Calculated properties

unsupported 6-cation-layer (010) slab cleaved from ferroelectric o-Hf0.5Zr0.5O2 (Pca21), peroxide-forming O adatoms at a coverage of 2 per 27 Å² on each side, polar axis along [001], Hf and Zr on alternating planes | PBEsol on r²SCAN+rVV10 geometries (remark: not checked against measurements) | absolute value of the vacuum-level discontinuity across the film: 1.04 eV